Calculated properties

compound & symmetry & method & result \\
\hline
cubic radium lutetium bismuth oxide Ra2LuBiO6 & Fm-3m, cubic & PBEsol & G_H 79.09 GPa; Young's modulus E in the Hill approximation 196.9 GPa; Poisson's ratio (Hill) 0.245; v_L (polycrystal) 4.883 km s⁻¹; transverse sound velocity v_t of the polycrystalline aggregate 2.839 km s⁻¹ \\
orthorhombic intermetallic RhCu5 & Cmmm, orthorhombic & PET-MAD-S 1.6 (machine-learned potential) & G_H 59.02 GPa; Young's modulus E in the Hill approximation 156.5 GPa; Poisson's ratio (Hill) 0.325; v_L (polycrystal) 4.837 km s⁻¹; transverse sound velocity v_t of the polycrystalline aggregate 2.461 km s⁻¹; Debye temperature derived from elastic moduli 359.2 K \\